According to optB86b-vdW on r²SCAN geometries, dissolved Cd in Hf in P6₃/mmc (remark: the same calculation in r2SCAN missed its lab check on differences between solutes) has an equilibrium activation enthalpy of vacancy-assisted diffusion, with its most stable site as the zero of energy of 3.15 eV.
According to RPBE on r²SCAN geometries, dissolved Mg in Zr in P6₃/mmc (remark: the same calculation in r2SCAN missed its lab check on differences between solutes) has an equilibrium activation enthalpy of vacancy-assisted diffusion, with its most stable site as the zero of energy of 2.75 eV.